r2SCAN ΔSCF on HSE06 geometries predicts that an added Se atom (bonded to 2 Si at 2.29 to 2.30 Å and 1 Al at 2.38 Å; 1.4 Å into the amorphous Si3N4 from the interface at the metal face (0001) of Al0.25Ga0.75N) at an N dangling bond (backed by two Si and one Al) with Se in place of the N (charge +2; 1.4 Å into the amorphous Si3N4 from the interface at the metal face (0001) of Al0.25Ga0.75N) in a stack of Al0.25Ga0.75N capped with Si3N4 on its polar surfaces (remark: atoms' shifts narrowly missed their lab check; one small model of the interface; includes a wider rearrangement of the stack; its carriers may lie in a trap of the stack's own; a bond of the stack has broken) has a Se 3d core-level shift vs. H2Se gas (solid BE from the Al0.25Ga0.75N VBM, gas BE from the vacuum level) of -8.73 eV.